With DFT-r2SCAN, we obtain for KVCl₆ (C2/c) a pressure coefficient of the mean refractive index of 171.82 10⁻³ per GPa, a maximum stress-optic constant C of 192 per TPa, a highest AO figure of merit for longitudinal acoustic waves of 1155.29 10⁻¹⁵ s³/kg and a highest value of the Brillouin figure n⁷p²/(ρv) of 9382 10⁻⁹ m² s/kg.
With r2SCAN, from the Fermi surface, we obtain for Sc₇Ti₄N₁₂ (P1̄) an average plasma frequency of 2.43 eV.
With DFT-r2SCAN, we obtain for the (114) surface of tetragonal scheelite BiVO4 (I41/a) (remark: perhaps lowered by a distortion) a γ_surf of 0.49 J m⁻².
Calculations on CPN₃ (I2₁2₁2₁) with DFT-HSE06 yield a net magnetization of 0.00 Bohr magnetons per atom.
Calculations on RbGa₃S₅ (P2₁/c) with r2SCAN+rVV10 yield a calculated Kane energy at the minimum direct band gap of 0.00 eV.
With DFT-r2SCAN, we obtain for Ca₂CuZn₂P₃ (P6₃/mmc) an E_form of -0.91 eV atom⁻¹.
With r2SCAN+U, we obtain for Cr₈O₂₁ (P1̄) a V/N of 14.0 A^3/atom.
With phonons alone in r2SCAN, at 300 K, we obtain for Mg₂InB₂ (R3̄m) (spin-orbit: if heavy) a ρph(300 K) from r2SCAN with any SOC correction of 8.92 μΩ-cm and a conduction-electron mean free path at 300 K calculated with r2SCAN plus any correction for spin-orbit interaction of 14.1 nm.